- wurtzite AlN, B substitutional on Al paired with an interstitial H atom, charge +1, Cs symmetry, local vibrational mode: the highest of 3, mainly a stretch of N-H: r2SCAN anharmonic fundamental wavenumber (along this mode alone) 3391 cm-1, anharmonic first-overtone wavenumber 6649 cm-1, anharmonic fundamental wavenumber (with D in place of H) 2495 cm-1, anharmonic H/D wavenumber ratio 1.359, anharmonic change of the wavenumber (from the harmonic one) -3.9 %
- ordered Hf0.5Zr0.5O2 [Pc], Y substitutional on Zr paired with an interstitial H atom, polar orthorhombic phase, Hf and Zr in alternate (001) planes, charge 0, C1 symmetry, local vibrational mode: the highest of 3, mainly a stretch of O-H: r2SCAN anharmonic fundamental wavenumber (along this mode alone) 3388 cm-1, anharmonic first-overtone wavenumber 6578 cm-1, anharmonic fundamental wavenumber (with D in place of H) 2502 cm-1, anharmonic H/D wavenumber ratio 1.354, anharmonic change of the wavenumber (from the harmonic one) -5.2 %